DFT results

tetragonal LaVO4 (I41/amd) | PET-OMAD-S (machine-learned potential) | single-crystal elastic constant C44 20.10 GPa | polycrystalline Poisson's ratio ν (Hill average) 0.286 | polycrystalline P-wave velocity 4.696 km/s | polycrystalline shear wave velocity 2.572 km/s | elastic Debye temperature θ_D 342.7 K
GaTl2Zr (I4/mmm, tetragonal) | PET-OMAD-S (machine-learned potential) | single-crystal elastic constant C44 43.35 GPa | polycrystalline Poisson's ratio ν (Hill average) 0.275 | polycrystalline P-wave velocity 3.619 km/s | polycrystalline shear wave velocity 2.015 km/s | elastic Debye temperature θ_D 240.8 K
LaPt2SrZn2 (P-3m1, trigonal) | PET-OMat-S (machine-learned potential) | single-crystal elastic constant C44 20.03 GPa | polycrystalline Poisson's ratio ν (Hill average) 0.378 | polycrystalline P-wave velocity 3.010 km/s | polycrystalline shear wave velocity 1.334 km/s | elastic Debye temperature θ_D 156.5 K
Ag2Al9Cu (P-3m1, trigonal) | EAM (force field) | single-crystal elastic constant C44 29.75 GPa | polycrystalline Poisson's ratio ν (Hill average) 0.355 | polycrystalline P-wave velocity 5.722 km/s | polycrystalline shear wave velocity 2.712 km/s | elastic Debye temperature θ_D 358.2 K